DFT results

Q: What does DFT (r2SCAN) give for the (212) surface of HfZnAl2 (P4/mmm)?
A: The workfunction is 4.21 eV.

Q: What does DFT (r2SCAN) give for the BaPtZn2 (041) surface (Cmcm, orthorhombic)?
A: The workfunction is 2.99 eV.

Q: What does r2SCAN+rVV10 give for the InZr2S4 (001) surface (P2/m, monoclinic)?
A: The workfunction is 3.96 eV.

Task: estimate the DFT (r2SCAN) result for the Hf2Sn (21-30) surface (P6_3/mmc, hexagonal).
Answer: workfunction 3.98 eV

Task: estimate the DFT (r2SCAN) result for the L12 Cu3Ag (111) surface.
Answer: workfunction 4.67 eV

Q: What does r2SCAN+rVV10 give for the Ag6MnCl12 (0001) surface (R-3, rhombohedral)?
A: The workfunction is 6.58 eV.

Q: What does DFT (r2SCAN) give for the (201) surface of Y6Pt2C (C2/m)?
A: The workfunction is 3.08 eV.

Q: What does DFT (r2SCAN) give for the Ruddlesden-Popper Sr3Mo2O7 (001) surface?
A: The workfunction is 1.58 eV.

Task: estimate the DFT (r2SCAN) result for the (0001) face of ditantalum nitride (Ta2N) (P-31m, trigonal).
Answer: workfunction 4.85 eV

Q: What does r2SCAN+rVV10 give for the indium antimonide-IV (010) surface (Cmcm, orthorhombic)?
A: The workfunction is 4.41 eV.
Experiment gives InSb (zinc blende, F-43m) a work function of 4.77 eV.

Task: estimate the DFT (r2SCAN) result for the Li3Mg8Ag (111) surface (C2/m, monoclinic).
Answer: workfunction 3.51 eV

Q: What does DFT (r2SCAN) give for the (211) surface of ScRuZn2 (Fm-3m)?
A: The workfunction is 3.94 eV.